Within PBE0-D3(BJ) on r²SCAN+rVV10 geometries, one Ar atom in SnO2 with an amorphous structure (at one cell's bottleneck, in a ring of 5 Sn and 5 O atoms, centred 1.59 Å from the nearest atom of the undisturbed glass, closest contact Ar to O 2.43 Å) (remark: not checked against measurements; a learned potential made the glass; bonds of the glass change; a lower path may be missing) is found to have a barrier to permeation (highest point of the easiest path through the glass, relative to the free gas) of 5.11 eV and a barrier to diffusion (highest point of the easiest path through the glass, relative to the lowest site) of 3.33 eV.